With DFT (LDA), we obtain for HfO₁₄Sc₄Si₂Zr (Cm, No. 8) a density of 4.396 g/cm³, a mean distance to the nearest neighbour of 1.812 Å, a lattice constant a of 10.97 Å, a lattice constant b of 8.484 Å, a lattice constant c of 6.491 Å and a β of the conventional cell of 114.1 °.
Calculations on Nb₂Se₃Te (P3̄m1, No. 164) (P3̄m1-type order, 20% pairs of dissimilar atoms) with PBE+D3(BJ) yield a density of 7.094 g/cm³, a mean distance to the nearest neighbour of 2.623 Å, a lattice constant a of 3.466 Å and a lattice constant c of 24.76 Å.
Calculations on AgScV2O6 (P4/mmm) with DFT-PBEsol yield a density of 5.618 g/cm³, a mean distance to the nearest neighbour of 2.007 Å, a lattice constant a of 3.737 Å, a lattice constant c of 7.421 Å and a mean distance from the Sc site to its 12 nearest neighbours of 2.531 Å.
With DFT-PBE, we obtain for C₂TaTi (P6̄m2, No. 187) a density of 8.269 g/cm³, a mean distance to the nearest neighbour of 2.119 Å, a lattice constant a of 3.670 Å, a lattice constant c of 4.354 Å and a mean distance from the Ti site to its 5 nearest neighbours of 2.142 Å.